Computed values

Crystal, Case, Functional, Remark, Result
C on Si's site near the interface of SiO2 on the polar faces of 4H-SiC, "1.4 Å into the 4H-SiC from interface 2, the C face, (000-1), of 4H-SiC against SiO2", HISS, one site in one model; one charge is only metastable; includes a wider rearrangement of the stack; the same calculation in HSE06 missed its lab check, 0/-2 CTL referenced to the 4H-SiC VBM 3.93 eV; -1/-2 CTL referenced to the 4H-SiC VBM 3.91 eV
interstitial H near the interface of Al2O3 on 4H-SiC(0001), "2.4 Å into the amorphous Al2O3 from interface 2, the C face, (000-1), of 4H-SiC against Al2O3, bonded to 1 O at charge +1, bonded to 2 Al at charge -1", HISS, "one site in one model; one charge is only metastable; the H stays a proton, with its electrons on the stack's own atoms; its depth differs with its charge; the same calculation in HSE06 missed its lab check", +1/0 CTL referenced to the 4H-SiC VBM 4.33 eV; 0/-1 CTL referenced to the 4H-SiC VBM -0.01 eV